reaction Co(acac)3* → Co(CH3C(O)CHC(CH2)O)(acac)2* + H* on Si-terminated CoSi2(111) precovered with 2.0 acac per nm², 1.49 nm² cell, acac: acetylacetonate | optB88-vdW//rev-vdW-DF2 (remark: the same calculation in rev-vdW-DF2 missed its lab check on clean surfaces' barriers; it binds differently on the clean surface) | change in transition-state energy from the clean surface, with both energies relative to the gas 0.07 eV
clean Si0.75Ge0.25(001)-2×1, band of the Si-Si stretch of SiH bonded to two Cl and Si (mixed with the symmetric Si-Cl stretch of Cl bonded to Si; motion of the slab's own bonds; one mode per cell) at the reacting site after the step SiH2Cl2(g) → SiHCl2* + H* (at the two atoms of one dimer (bare Si and bare Si)), 2.4 nm² cell | rev-vdW-DF2 (remark: not checked against measurements; the product may have lower forms) | integrated IR absorption intensity per cell, polarised along the surface normal 6.7 km/mol